Calculated properties

Q: What does DFT-LDA give for SnMnAgTlBr₆ (space group R3) (remark: doubtful)?
A: The mean electron effective mass is 1.68 m_e.

Q: What does TASK give for KCsSSe (space group P3m1)?
A: The mean electron effective mass is 0.58 m_e.

Q: What does TASK give for Zn₃CdSe₃Te (space group R3m)?
A: The mean electron effective mass is 0.16 m_e.

Task: estimate the r2SCAN+SOC result for K₂Mg₂AsBi (space group P4mm).
Answer: mean electron effective mass 0.13 m_e

Q: What does r2SCAN meta-GGA give for the sodium mercury gallium oxide NaHg₂GaO₄ (space group I4̄2m)?
A: The mean electron effective mass is 0.11 m_e.

Q: What does HSE06+D3(BJ) give for a sheet of Ga2SeS (space group P2/m) (1 layer)?
A: The mean electron effective mass is 0.21 m_e.

Q: What does r2SCAN+D3(BJ) give for 2H-WS₂?
A: The mean electron effective mass is 0.53 m_e.

Task: estimate the r2SCAN+rVV10 result for a free-standing 2D crystal of SnSSe (space group C2/c) (3 layers) (remark: doubtful).
Answer: mean electron effective mass 0.39 m_e

Task: estimate the r2SCAN meta-GGA result for ZrNa₂TeO₆ (space group R3̄).
Answer: mean electron effective mass 0.52 m_e

Q: What does HISS+SOC give for the strontium vanadium oxide SrV₂O₆ (space group C2/m)?
A: The mean electron effective mass is 1.89 m_e.

Q: What does DFT-LDA give for ZnPb₃STe₂Se (space group Pm) (remark: doubtful)?
A: The mean electron effective mass is 0.26 m_e.

Task: estimate the r2SCAN meta-GGA result for MgSr₂S₂I₂ (space group I4/mmm).
Answer: mean electron effective mass 0.42 m_e